CoSi2 (cobalt disilicide) (No. 140), P = 3 GPa by HSE06 hybrid DFT → calculated E_gap 0.00 eV